DFT results

Compound & Case & Method & Remark & Result \\
\hline
rutile cell of 16 TiO$_{2}$ formula units in which 1 Pb and 2 Ta occupy Ti sites & energetically most favorable arrangement found, stress-free (P1), referred to the ideal rutile cell with a ≤ b & LDA & the same calculation in r2SCAN+rVV10 missed its lab check; the rutile cell can't hold a distortion that may lower it; the cell is polar, so this may be a frozen ferroelectric's response; the gap is narrow, which makes responses unsure; undoped rutile TiO2 comes out much too soft & soft-mode share of the a-axis lattice permittivity 0.44; b-axis soft-mode contribution normalized to the b-axis ionic dielectric constant 0.56; ratio of the soft-mode dielectric strength to the ionic permittivity along c 0.52 \\
TiO$_{2}$ in its rutile form & (100) film at 0% biaxial strain, space group I212121, the ideal rutile cell's axes & PBEsol & the same calculation in r2SCAN+rVV10 missed its lab check; its symmetry isn't settled; r2SCAN+rVV10 missed a lab check of how strain shifts anatase's soft mode; undoped rutile TiO2 comes out much too soft & soft-mode share of the a-axis lattice permittivity 0.93; b-axis soft-mode contribution normalized to the b-axis ionic dielectric constant 0.93 \\
Sr$_{3}$Ti$_{2}$O$_{7}$ (Ruddlesden-Popper) & epitaxial (001) film at +1% misfit strain, I4/mmm symmetry, axes referred to the undistorted Ruddlesden-Popper cell, a ≤ b & LDA & the same calculation in r2SCAN+rVV10 missed its lab check; functionals disagree on whether it's polar; its symmetry isn't settled; r2SCAN+rVV10 missed a lab check of how strain shifts anatase's soft mode & soft-mode share of the a-axis lattice permittivity 0.93; b-axis soft-mode contribution normalized to the b-axis ionic dielectric constant 0.93 \\